Simulation summary

Task: estimate the r²SCAN result for Ti2HfAg2S6 in No. 162.
Answer: total magnetic moment per atom 0.00 μ_B/atom

Q: What does r²SCAN give for IrCaBO5 in No. 2?
A: The Fermi-level density of states g(EF) in the presence of SOC is 0.18 per eV per atom.

Q: What does r2SCAN shifted to the HSE06 gap give for Pu3MgK2O12 in No. 2?
A: The lowest photon energy with direct absorption coefficient α_dir ≥ 10 μm⁻¹ is 3.66 eV.

Q: What does r2SCAN+rVV10 with HSE06 band edges give for trigonal TiS2(0001) covered by cubic Bi4Si3O12(110) (remark: this method missed its lab check)?
A: The ΔEc (Bi4Si3O12 relative to TiS2) is 2.02 eV.